When HoCuAl [P-62m] is calculated with DFT (r2SCAN), the (ρλ)_max (worst transport axis) is 17.0 ×10⁻¹⁶ Ω m².
We ran DFT (r2SCAN) on Ga₇NiBa₂ [P4̄m2] and found that its (ρλ)_max (worst transport axis) is 30.4 ×10⁻¹⁶ Ω m².
When InTaZr₂ [P4/mmm] is calculated with DFT (r2SCAN), the (ρλ)_max (worst transport axis) is 26.3 ×10⁻¹⁶ Ω m².
When Hf4Ti3Nb [Pmm2] is calculated with DFT (r2SCAN), the (ρλ)_max (worst transport axis) is 23.6 ×10⁻¹⁶ Ω m².
When TaCrB4 [P6/mmm] is calculated with DFT (r2SCAN), the (ρλ)_max (worst transport axis) is 24.3 ×10⁻¹⁶ Ω m².
When Co₂YSb₂ [P4/nmm] is calculated with DFT (r2SCAN), the (ρλ)_max (worst transport axis) is 22.9 ×10⁻¹⁶ Ω m² and the transport spin polarization P_t is 27 %.
We ran DFT (r2SCAN) on Ta2Mn21C6 [Fmm2] and found that its (ρλ)_max (worst transport axis) is 50.4 ×10⁻¹⁶ Ω m² and its transport spin polarization P_t is -1 %.
We ran DFT (r2SCAN) on NiTaHf₂ [P4/mmm] and found that its (ρλ)_max (worst transport axis) is 22.2 ×10⁻¹⁶ Ω m².
When ZnPd₇As₂ [I4/mmm] is calculated with DFT (r2SCAN), the (ρλ)_max (worst transport axis) is 18.0 ×10⁻¹⁶ Ω m².
When BiCaSr [P4/nmm] is calculated with r2SCAN+rVV10, the (ρλ)_max (worst transport axis) is 156 ×10⁻¹⁶ Ω m² and the transport spin polarization P_t is 70 %.
We ran DFT (r2SCAN) on Ce2FeIr3Si4 [P-4m2] and found that its (ρλ)_max (worst transport axis) is 51.3 ×10⁻¹⁶ Ω m².
When La2Ag4Ga3Al [P-4m2] is calculated with DFT (r2SCAN), the (ρλ)_max (worst transport axis) is 17.0 ×10⁻¹⁶ Ω m².
When ordered Hf₁.₅Ti₀.₅CAs [P3m1] is calculated with DFT (r2SCAN), the (ρλ)_max (worst transport axis) is 40.6 ×10⁻¹⁶ Ω m².
We ran DFT (r2SCAN) on Ga₈Pd₄Ba [I4/mmm] and found that its (ρλ)_max (worst transport axis) is 29.5 ×10⁻¹⁶ Ω m².
We ran DFT (r2SCAN) on Ni₁₄CoV [Amm2] and found that its (ρλ)_max (worst transport axis) is 14.6 ×10⁻¹⁶ Ω m² and its transport spin polarization P_t is 15 %.
We ran r2SCAN+rVV10 on K2YPaSe4 [P2/m] and found that its (ρλ)_max (worst transport axis) is 231 ×10⁻¹⁶ Ω m².
We ran DFT (r2SCAN) on MgAg2Au2Ga [Pmc21] and found that its (ρλ)_max (worst transport axis) is 15.8 ×10⁻¹⁶ Ω m².
When Th2Co [C2/m] is calculated with DFT (r2SCAN), the (ρλ)_max (worst transport axis) is 22.5 ×10⁻¹⁶ Ω m².
We ran DFT (r2SCAN) on GaIr₆Cr₅ [Immm] and found that its (ρλ)_max (worst transport axis) is 24.6 ×10⁻¹⁶ Ω m².
We ran DFT (r2SCAN) on Ga₄CuNi₂Y [R3̄m] and found that its (ρλ)_max (worst transport axis) is 20.6 ×10⁻¹⁶ Ω m².
We ran DFT (r2SCAN) on IrNbTi₃ [P1̄] and found that its (ρλ)_max (worst transport axis) is 17.2 ×10⁻¹⁶ Ω m².
We ran DFT (r2SCAN) on RhRu₂HfB [P4/mmm] and found that its (ρλ)_max (worst transport axis) is 21.8 ×10⁻¹⁶ Ω m².
When La₆Ge₂PS₃ [C2/m] is calculated with r2SCAN+rVV10, the (ρλ)_max (worst transport axis) is 50.8 ×10⁻¹⁶ Ω m².
When IrNd₃ [Pnma] is calculated with DFT (r2SCAN), the (ρλ)_max (worst transport axis) is 31.4 ×10⁻¹⁶ Ω m² and the transport spin polarization P_t is 8 %.